DFT results

IrO₂ (iridium dioxide) in P4₂/mnm, K in solid solution, rich limits from the elemental reference phases or the onset of spontaneous vacancy formation, neglecting secondary compound phases by optB86b-vdW on r2SCAN geometries (remark: the same calculation in r2SCAN missed its lab check; this route is in doubt) => Ir-rich equilibrium activation enthalpy of diffusion via V_Ir, with its most stable site as the zero of energy 6.87 eV, activation energy for Ir-vacancy-mediated diffusion at equilibrium under O-rich conditions, referenced to the most stable site 4.03 eV